First-principles data

TiNbO4 in #119, (100) slab, slab thickness = 7.8 Å
functional: WC
electron work function: 3.9 eV